Crystal	Symmetry	Case	Method	Result
GaO	P41212	-	GLLB-SC	effective mass of electrons 0.79 m₀
Sn7S2Se2Te3	No. 12	under uniaxial strain of +3% in the [100] direction	MS-B86bl	mean atomic volume 29.3 Å3/atom